| crystal | symmetry | functional | volume per atom [Å3/atom] |
|---|---|---|---|
| AlCo₄Y | Cccm | r²SCAN | 14.5 |